{"formula": "bulk BAs (F-43m) in which Cd substitutes for 6.25% of the B (N_Cd = 2.3×10²¹ cm⁻³)", "case": "periodically repeated neutral dopants, lattice constants fixed at the undoped r2SCAN values, no SOC", "xc": "HSE06 on r²SCAN geometries", "remark": "not checked against measurements; its carriers are neither clearly free nor bound", "EC(doped) − EC(undoped) with the host cores aligned [eV]": 0.160, "spectral weight retained by the conduction band edge [%]": 90, "Cd contribution to the conduction band minimum [%]": 4.4}
{"formula": "heavily Ga-doped diamond (Fd-3m, doping concentration 2.8 × 10²¹ cm⁻³, 1.56% of C lattice sites)", "case": "periodically repeated neutral dopants, lattice constants fixed at the undoped r2SCAN values, no SOC", "xc": "HSE06 on r²SCAN geometries", "remark": "not checked against measurements; its carriers are neither clearly free nor bound", "EC(doped) − EC(undoped) with the host cores aligned [eV]": 0.079, "spectral weight retained by the conduction band edge [%]": 93, "Ga contribution to the conduction band minimum [%]": 2.9}
{"formula": "γ-InSe (R3m) with N on 2% of the Se sites (3.4×10²⁰ cm⁻³)", "case": "bulk layered crystal, periodic array of neutral dopants, site beside 3 In (in its layer's lower half, along z), at the undoped r2SCAN+rVV10 lattice, site symmetry 3m, no spin-orbit coupling", "xc": "TASK on r²SCAN+rVV10 geometries", "remark": "not checked against measurements; another form is close in energy, and other methods may prefer it; its carriers are neither clearly free nor bound", "EC(doped) − EC(undoped) with the host cores aligned [eV]": -0.033, "spectral weight retained by the conduction band edge [%]": 98, "N contribution to the conduction band minimum [%]": 0.9, "conduction band edge spin splitting (minority minus majority) [eV]": 0.014}